Computed values

| Formula | Case | Functional | Remark | Result |
|---|---|---|---|---|
| TiN(111) covered by a complete O layer continuing the N sublattice, with H on one third of the O atoms | reaction CoCp(CO)2 → Co(C5H5)(CO)* + CO (CoCp(CO)2 = dicarbonyl(cyclopentadienyl)cobalt), 0.93 nm² supercell | r2SCAN+rVV10 | - | d_Co-O (new bond, product state) 1.96 Å |
| amorphous HfO2 film surface with an areal OH density of 6.7/nm² | reaction CoCp2 → Co(C5H5)* + C5H5* (CoCp2 = bis(cyclopentadienyl)cobalt), 1.19 nm² supercell | r2SCAN+rVV10 | a structure isn't fully relaxed; its electronic state is in doubt; one patch of a glass that a learned potential made | d_Co-O (new bond, product state) 2.01 Å; d_C-Hf (new bond, product state) 2.49 Å |